Calculated properties

Task: estimate the optB88-vdW result for HfO<sub>4</sub>Sn (Cmmm, no. 65) (+1.2% uniaxial deformation along [100]).
Answer: theoretical band gap 2.05 eV